Calculated properties

We ran DFT-PBEsol on Cu1 Fe2 Zr3 [Cmmm] (+1% (001) biaxial strain) and found that its average volume per atom is 16.0 Å³ per atom. When As1 Bi4 Sc5 [Immm] is calculated with DFT-PBEsol, the average volume per atom is 24.9 Å³ per atom. When C6H5NSe3 [P2_1/m] (external pressure of 1 GPa) is calculated with rVV10, the average volume per atom is 14.1 Å³ per atom. When Ca3 Ce1 Pd4 [P4/mmm] is calculated with DFT (r2SCAN), the average volume per atom is 22.1 Å³ per atom.